DFT results

HSE06 gives the Si self-interstitial in zinc-blende SiC (M$_{tot}$ = 0 μ_B at q = +4, M$_{tot}$ = 1 μ_B at q = +3) (remark: depends on the cell's size; such barriers missed their lab check, and real ones can be far lower) a ΔE$_{b}$ for e⁻ capture (Marcus), initial charge state +4 of 0.82 eV and a classical barrier to hole trapping by the defect in charge state +3, from configuration-coordinate curves of 1.80 eV.